When Li2NiAlO4 (space group C2/m) is calculated with SevenNet-l3i5 (machine-learned potential), the volume is 8 Å³/atom. When Pd3Bi2S2 (space group R-3m) is calculated with DFT (PBEsol), the volume is 20 Å³/atom. When MnFePt (space group Fmm2) ([001] axis strained uniaxially by -4.5%) is calculated with DFT (PBE), the volume is 13 Å³/atom. When MoGeC2 (space group P63mc) (at 6 GPa) is calculated with PET-OMat-S (machine-learned potential), the volume is 12 Å³/atom.